Simulation summary

compound & method & specific interface energy γ$_{i}$ [J m⁻²] \\
\hline
PdSi on SiGe(110) & r²SCAN & 1.00 \\
Bi on AlAs(110) & r²SCAN & 0.713 \\